Q: What does HSE06 give for the point defect Bi_S in sphalerite (SZn)?
A: The Bi–Zn nearest-neighbour bond length for charge +2 is 2.84 angstrom, the displacement of Bi from the lattice site in charge state +2 is 0.02 angstrom, the Bi–Zn nearest-neighbour bond length for charge +1 is 2.60 angstrom, the displacement of Bi from the lattice site in charge state +1 is 0.07 angstrom, the Bi–Zn nearest-neighbour bond length for charge 0 is 2.54 angstrom and the displacement of Bi from the lattice site in charge state 0 is 0.05 angstrom.